ZnCu3O4 in Pm-3m was studied in vdW-DF-C09 (remark: doubtful: the cell and its end members may not have kept one structure), where its ΔH_mix relative to ZnO (Fm-3m) and CuO (Fm-3m) equals -8.153 meV per atom.
the zinc copper oxide Zn3CuO4 in Pm-3m was studied in PBEsol (remark: doubtful: the cell and its end members may not have kept one structure), where its ΔH_mix relative to ZnO (Fm-3m) and CuO (Fm-3m) equals 1.537 meV per atom.